{"formula": "zincblende boron phosphide", "sg": "F-43m", "case": "300 K, relaxation-time approximation", "xc": "PBEsol (partly with r2SCAN force constants) + Boltzmann transport (3- and 4-phonon and isotope scattering)", "phonon mean free path (below which 10% of the heat is carried) [nm]": 81, "phonon mean free path (below which 50% of the heat is carried) [nm]": 640, "phonon mean free path (below which 90% of the heat is carried) [nm]": 6000}
{"formula": "wurtzite indium nitride", "sg": "P6_3mc", "case": "300 K, relaxation-time approximation", "xc": "PBEsol (partly with r2SCAN force constants) + Boltzmann transport (3- and 4-phonon and isotope scattering)", "remark": "the host's gap nearly or wholly closes in this functional", "phonon mean free path (below which 10% of the heat is carried) [nm]": 52, "phonon mean free path (below which 50% of the heat is carried) [nm]": 300, "phonon mean free path (below which 90% of the heat is carried) [nm]": 3400}
{"formula": "zincblende GeSi", "sg": "F-43m", "case": "ordered model, 300 K, relaxation-time approximation", "xc": "r2SCAN + Boltzmann transport (3- and 4-phonon and isotope scattering)", "remark": "the real, disordered material conducts heat much less well", "phonon mean free path (below which 10% of the heat is carried) [nm]": 75, "phonon mean free path (below which 50% of the heat is carried) [nm]": 760, "phonon mean free path (below which 90% of the heat is carried) [nm]": 4600}